rhombohedral potassium manganese oxide (K3Mn2O8) [R-3m], point defect V(K)^× (6-fold site), supercell of 26 atoms by GGA-PBEsol -> N(E) within ~0.4 eV of EF 0.439 states/eV per atom, DOS spin polarization near EF 31.07 %, total spin magnetic moment of the cell 0.997 Bohr magnetons, highest spin moment of any atom 0.322 Bohr magnetons
monoclinic AgS2SeY4 [P2/m], point defect Cl(S) (site 2 of 2), 1 in every 8 substituted by HSE06 hybrid DFT -> N(E) within ~0.4 eV of EF 0.454 states/eV per atom
Pt3In2 [P63/mmc], Sn substituting for In (site 1 of 3), 1 in 16 by r2SCAN+rVV10 -> N(E) within ~0.4 eV of EF 0.207 states/eV per atom
B2 iron monosilicide, point defect Ag(Fe), with 12.5% silver by r2SCAN+rVV10 (remark: doubtful) -> N(E) within ~0.4 eV of EF 0.475 states/eV per atom
monoclinic intermetallic Zr5AlSn2 [C2/c] by HSE06 hybrid DFT -> N(E) within ~0.4 eV of EF 0.716 states/eV per atom
cubic intermetallic ScAgCuAl [F-43m], point defect Pb(Al), 1 in every 8 substituted by r2SCAN meta-GGA -> N(E) within ~0.4 eV of EF 0.340 states/eV per atom
tetragonal zirconium molybdenum germanide (Zr2MoGe2) [P4/mbm], point defect Hf(Zr), 1 in every 12 substituted by r2SCAN+SOC -> N(E) within ~0.4 eV of EF 0.341 states/eV per atom
Nb2Mo4IrAl [Pm], neutral Al vacancy, 32-atom cell by mBEEF -> N(E) within ~0.4 eV of EF 0.979 states/eV per atom